Computed values

- W<sub>3</sub>Rh<sub>2</sub>O<sub>12</sub> (Pbcn): r2SCAN+U density ρ 5.65 g/cm³, decomposition energy (negative if stable) 84 meV per atom
- GaNi<sub>3</sub>Ge<sub>2</sub>Si<sub>3</sub> (Imm2): revTPSS density ρ 6.33 g/cm³, density of states at the Fermi level 0.26 per eV per atom
- BaSbF<sub>7</sub> (P-1): r2SCAN rigidity modulus 16 GPa, modulus of elasticity in tension 42 GPa
- Zn<sub>2</sub>CdMgS<sub>4</sub> (Pmm2): a search for surface states (r2SCAN) (remark: may differ on a face or cut of like energy) theoretical energy range of the band gap covered by surface states 0.25 eV, theoretical band gap narrowing due to occupied surface states 0.25 eV, theoretical band gap narrowing due to unoccupied surface states 0.00 eV